Simulation summary

Crystal & Space group & System & Method & Remark & Result \\
\hline
FeIrCaGe2(100) surface & I-4m2, No. 119 & film 4.1 angstroms in thickness & hybrid DFT (HSE06) & - & calculated electronic band gap 0.00 eV \\
Al2Si2O7(010) surface & C2/m, No. 12 & film 12.2 angstroms in thickness & WC & - & electron affinity (EA) 2.85 eV \\
ordered LaAl0.25Ga0.75O3 & P-1, No. 2 & - & DFT (r2SCAN) & doubtful & harmonic mean of the directional hole effective masses 1.696 m0 \\
YPt2Ge2 & Cmme & Pb substituting for Ge (4-fold site), 1 in 12 & hybrid DFT (HSE06) & doubtful: it includes the strain energy of another functional's geometry & energy of substitution 1.32 eV \\
RbScTe2 & R-3m & (11-20) surface, 6.4 Å film & hybrid DFT (HSE06) & - & mean NN distance 3.029 angstrom; slab thickness between the outermost nuclei 5.414 angstrom; smallest interatomic separation 2.754 angstrom \\
Fe4ZrSi2 & P42/mnm, No. 136 & - & DFT-PBEsol & - & transverse sound velocity vt of the polycrystalline aggregate 3.806 km/s; Debye temperature from elastic constants 548.8 K \\
YLuGe2O7 & C2 & - & DFT (r2SCAN) & - & mean Lu–neighbor distance (6 nearest neighbors) 2.223 angstrom; mean Y–neighbor distance (6 nearest neighbors) 2.287 angstrom \\
Ga2Co3Fe & P4/mmm, No. 123 & - & DFT (r2SCAN) & doubtful & formation energy from the elements -0.22 eV atom⁻¹ \\